## plumbous bromide, freestanding sheet
RPBE results
electron affinity χ: 4.18 eV

## PtPdSe2S2, sheet, +1% uniaxial strain along a shortest lattice vector
PBEsol+SOC results
remark: doubtful
electron affinity χ: 4.52 eV

## SnGeS<sub>2</sub>Se<sub>2</sub>, freestanding sheet, +1% uniaxial strain along the shortest lattice vector
HSE06@PBE results
electron affinity χ: 5.49 eV

## BiSbSeTe<sub>2</sub>, freestanding sheet, in-plane strain: +4%, biaxial
DFT (PBEsol) results
remark: doubtful
electron affinity χ: 5.07 eV

## PbSnO<sub>2</sub>, freestanding sheet, uniaxially strained in-plane by +2%, normal to a shortest lattice vector
MS2 results
electron affinity χ: 2.26 eV

## PbSc<sub>2</sub>Te<sub>4</sub>, freestanding sheet
HSEsol results
electron affinity χ: 4.40 eV

## SnCrTe<sub>3</sub>, freestanding sheet
HSE06 hybrid DFT results
remark: doubtful: the step to a band edge, which was taken from another method's bands, may not hold here
electron affinity χ: 4.36 eV

## SnSb<sub>2</sub>Te<sub>4</sub>, freestanding sheet
DFT (PBE) results
electron affinity χ: 4.31 eV

## ordered MoS<sub>0.5</sub>Se<sub>1.5</sub>, freestanding sheet
HSE06@PBE results
remark: doubtful
electron affinity χ: 3.79 eV

## BiSbSTe<sub>2</sub>, freestanding sheet
PBE0@PBE results
remark: doubtful
electron affinity χ: 3.71 eV

## germanium(II) selenide, freestanding sheet, in-plane strain: -3%, biaxial
HSEsol results
electron affinity χ: 3.24 eV

## VS2, sheet
r2SCAN meta-GGA results
electron affinity χ: 5.77 eV